Calculated properties

formula	symmetry	theory	result
Y3RuAl3Sn2	P-62m, no. 189	r²SCAN	minimum ruthenium–aluminum bond distance d_min 2.68 Å; minimum yttrium–ruthenium bond distance d_min 2.87 Å; minimum aluminum–tin bond distance d_min 2.93 Å
SrAg2IrCl8	P2/m, no. 10	r2SCAN+rVV10	minimum iridium–chlorine bond distance d_min 2.31 Å; minimum silver–chlorine bond distance d_min 2.62 Å; minimum strontium–chlorine bond distance d_min 2.88 Å
LaMgCo2	Amm2, no. 38	r²SCAN	first-neighbor distance r(Co–Co) 2.21 Å; minimum magnesium–cobalt bond distance d_min 2.75 Å; minimum lanthanum–cobalt bond distance d_min 2.85 Å
RbZr2(AsO4)3	R-3c	r²SCAN	minimum arsenic–oxygen bond distance d_min 1.68 Å; minimum zirconium–oxygen bond distance d_min 2.08 Å; minimum rubidium–oxygen bond distance d_min 2.98 Å
LiLu2Ir	Fm-3m	r²SCAN	minimum lithium–lutetium bond distance d_min 2.93 Å; minimum lutetium–iridium bond distance d_min 2.93 Å
ScNiRuZn	F-43m, no. 216	r²SCAN	minimum nickel–zinc bond distance d_min 2.64 Å; minimum scandium–nickel bond distance d_min 2.64 Å; minimum scandium–ruthenium bond distance d_min 2.64 Å
VCoRh	Cm, no. 8	r²SCAN	first-neighbor distance r(Co–Co) 2.49 Å; minimum vanadium–cobalt bond distance d_min 2.51 Å; minimum vanadium–rhodium bond distance d_min 2.52 Å; minimum cobalt–rhodium bond distance d_min 2.54 Å
BiGaO3	P21/c, no. 14	r²SCAN	minimum gallium–oxygen bond distance d_min 1.88 Å; minimum bismuth–oxygen bond distance d_min 2.16 Å